- KLiTiF6 (P312): r2SCAN average self-force constant of K 41 N/m, average self-force constant of Li 52 N/m, average self-force constant of Ti 521 N/m, average self-force constant of F 128 N/m